Calculated properties

Calculations on a sheet of Ti4S4Te3Se (+4.8% biaxial strain in its plane) with LDA yield a mean nearest-neighbour distance of 2.498 Å, a geometric thickness (center to center of the outermost atoms) of 3.028 Å, a shortest Se nearest-neighbour distance of 2.564 Å and a maximum first-shell bond length around selenium of 2.564 Å. With PBE, we obtain for hexagonal MoN (molybdenum mononitride) (#194) (uniaxial [0001] strain of -4.5%, laterally clamped) a mean nearest-neighbour distance of 2.129 Å, a shortest N nearest-neighbour distance of 2.117 Å and a maximum first-shell bond length around nitrogen of 2.165 Å. With PBE, we obtain for cubic Li2 Mg1 Sn1 (#225) (keeping the Li2MgPb lattice) a mean nearest-neighbour distance of 2.955 Å and a ⟨dNN⟩ (Sn site, 8-fold coordination) of 2.955 Å. Calculations on cubic Li1 Pt1 Sc2 (#225) (keeping the Sc2PtGa lattice) with PBE yield a mean nearest-neighbour distance of 2.889 Å and a ⟨dNN⟩ (Li site, 8-fold coordination) of 2.889 Å. Calculations on orthorhombic Bi1 Cl4 I4 Sb1 (#47) (keeping the SbNbCl4I4 lattice) with PBE+D3(BJ) yield a mean nearest-neighbour distance of 2.715 Å and a ⟨dNN⟩ (Bi site, 2-fold coordination) of 2.626 Å. With LDA, we obtain for thortveitite-type indium pyrosilicate (biaxially strained by +3% in the (100) plane, cell otherwise fixed) a mean nearest-neighbour distance of 1.741 Å, a shortest In nearest-neighbour distance of 2.147 Å and a maximum first-shell bond length around indium of 2.246 Å. Calculations on cubic Ru1 V1 (#221) (keeping the VFe lattice) with PBE yield a mean nearest-neighbour distance of 2.493 Å and a ⟨dNN⟩ (Ru site, 8-fold coordination) of 2.493 Å. Calculations on Yb2SnTiO6 (P4/mmm) (on the lattice of Eu2SnTiO6) with PBEsol yield a mean nearest-neighbour distance of 2.106 Å and a ⟨dNN⟩ (Yb site, 12-fold coordination) of 2.810 Å.